compound & symmetry & system & method & result & expt. \\
\hline
GeTe & Pnma, No. 62 & - & rev-vdW-DF2 & density 6.216 g/cc; average nearest-neighbor distance 2.987 Å; Ge–neighbour distance averaged over the 3 closest atoms 2.987 Å & GeTe (R3m): density = 6.14 g/cm³ \\
ordered InAs0.5Sb0.5 & P1, No. 1 & - & HSE & calculated HOMO-LUMO energy gap ΔE_HL 0.189 eV & - \\
Sr4PbO6 & R-3c, No. 167 & - & optPBE-vdW & volume per atom 16.6 Å³ per atom & - \\
Sr2Pd4P3Sb & P-4m2 & neutral H interstitial, 30-atom cell & GGA-PBEsol & density of states within about 0.4 eV of the Fermi energy 0.448 states/eV per atom & - \\
La6Rh2CoPt & R3, No. 146 & palladium replacing rhodium (next to 1 Co and 6 La), 1 of 8 replaced & HSE & density of states within about 0.4 eV of the Fermi energy 0.580 states/eV per atom & - \\
LaGe5 & Immm, No. 71 & neutral interstitial oxygen, 24-atom supercell & r²SCAN & greatest distance moved by any host atom 0.398 Å & - \\
NbAu2 & P6/mmm & (10-10) surface, 12.0 Å film & LDA & vacuum work function 5.64 eV & - \\
La3Ni8Sn & Cm & neutral Ni vacancy (site 4 of 4), 36-atom cell, from the pure elements & GGA-PBEsol & energy of formation 1.31 eV & - \\